First-principles data

At the GGA-PBEsol level, Mn3Sn (P63/mmc) (remark: doubtful) shows an electronic density of states near the Fermi level (within about 0.2 eV) of 0.959 states/eV per atom and a spin polarization near the Fermi level of 17.28 %.
According to GGA-PBE, the (110) face of Ni2CoFe3 (Pmmm) (8.2 Å slab) has an electronic density of states near the Fermi level (within about 0.2 eV) of 1.016 states/eV per atom, a spin polarization near the Fermi level of -67.88 % and a largest local spin magnetic moment μ_spin of 2.833 μ_B.
At the GGA-PBEsol level, the (100) face of TiZr2Hf3N6 (C2/m) (4.7 Å slab) shows an electronic density of states near the Fermi level (within about 0.2 eV) of 0.626 states/eV per atom.
At the GGA-PBEsol level, the (111) face of L12-ordered CuAu3 (9.2 Å slab) shows an electronic density of states near the Fermi level (within about 0.2 eV) of 0.233 states/eV per atom.
At the GGA-PBE level, a thin film exposing the (111) face of Ru (~11 Å thick) shows an electronic density of states near the Fermi level (within about 0.2 eV) of 1.262 states/eV per atom.
According to GGA-PBEsol, the (100) surface of TiSi (Cmmm) (9.0 Å film) has an electronic density of states near the Fermi level (within about 0.2 eV) of 0.765 states/eV per atom.
According to GGA-PBE, the (100) surface of PtNiGeSi (Pmn21) (7.1 Å film) has an electronic density of states near the Fermi level (within about 0.2 eV) of 0.458 states/eV per atom.
At the r²SCAN level, the (110) face of NiNbSi (F-43m) (4.0 Å slab) shows an electronic density of states near the Fermi level (within about 0.2 eV) of 1.073 states/eV per atom.
At the GGA-PBE level, the (111) face of fcc Sn (5.6 Å slab) shows an electronic density of states near the Fermi level (within about 0.2 eV) of 0.408 states/eV per atom.
According to GGA-PBEsol, the (110) face of MnMgN2 (I-42d) (4.8 Å slab) (remark: doubtful) has an electronic density of states near the Fermi level (within about 0.2 eV) of 0.580 states/eV per atom.
At the PW91 level, the (0001) face of C40 TaSi2 (P6422) (8.7 Å slab) shows an electronic density of states near the Fermi level (within about 0.2 eV) of 0.731 states/eV per atom.
At the GGA-PBEsol level, the (100) face of MnP (Pnma) (5.1 Å slab) shows an electronic density of states near the Fermi level (within about 0.2 eV) of 0.717 states/eV per atom, a spin polarization near the Fermi level of -15.29 % and a largest local spin magnetic moment μ_spin of 2.211 μ_B.
According to GGA-PBEsol, the (110) face of Al5Ni4Co (P4/mmm) (4.0 Å slab) has an electronic density of states near the Fermi level (within about 0.2 eV) of 0.849 states/eV per atom.
At the GGA-PBE level, 4H-Ag (P63/mmc) shows an electronic density of states near the Fermi level (within about 0.2 eV) of 0.274 states/eV per atom and an avg. Fermi velocity v_F of 13.96 10⁵ m/s.
According to GGA-PBE, WHfN2 (P-6m2) has an electronic density of states near the Fermi level (within about 0.2 eV) of 0.174 states/eV per atom, an avg. Fermi velocity v_F of 2.662 10⁵ m/s, a G_VRH of 195.1 GPa, a VRH-averaged elastic modulus E of 480.9 GPa, an elastic constant C11 of 565.4 GPa and an elastic constant C12 of 178.8 GPa.
According to r²SCAN, the (10-10) face of hexagonal Laves phase Cr2Ta (12.6 Å slab) (remark: doubtful) has an electronic density of states near the Fermi level (within about 0.2 eV) of 1.042 states/eV per atom.
According to GGA-PBEsol, the (110) surface of ZrTi2N2O (I4mm) (8.7 Å film) has an electronic density of states near the Fermi level (within about 0.2 eV) of 0.502 states/eV per atom.
At the GGA-PBEsol level, the (100) face of NiAgCaP2 (I-4m2) (8.1 Å slab) shows an electronic density of states near the Fermi level (within about 0.2 eV) of 0.278 states/eV per atom.
According to r²SCAN, the (100) face of Co2LaB2 (I4/mmm) (7.1 Å slab) has an electronic density of states near the Fermi level (within about 0.2 eV) of 0.669 states/eV per atom.
At the GGA-PBEsol level, PbHCl (P63/mmc) (remark: doubtful) shows an electronic density of states near the Fermi level (within about 0.2 eV) of 0.092 states/eV per atom.
At the GGA-PBE level, β-AlCo shows an electronic density of states near the Fermi level (within about 0.2 eV) of 0.444 states/eV per atom and an avg. Fermi velocity v_F of 3.119 10⁵ m/s.
At the BLYP level, the (001) face of SnNiCu2 (Cmcm) (4.3 Å slab) (remark: doubtful) shows an electronic density of states near the Fermi level (within about 0.2 eV) of 0.606 states/eV per atom.
According to RPBE, a thin film exposing the (100) face of ordered Zr0.5Ti0.5Si (≈7-Å-thick layer, indices in the ordered crystal's lattice basis) (remark: doubtful: the average over energy may be far from the value at the Fermi level itself, and can even change the other way) has an electronic density of states near the Fermi level (within about 0.2 eV) of 0.589 states/eV per atom.
At the PW91 level, the (111) face of face-centered cubic Co (4.1 Å slab) shows an electronic density of states near the Fermi level (within about 0.2 eV) of 0.807 states/eV per atom, a spin polarization near the Fermi level of -60.01 % and a largest local spin magnetic moment μ_spin of 1.750 μ_B.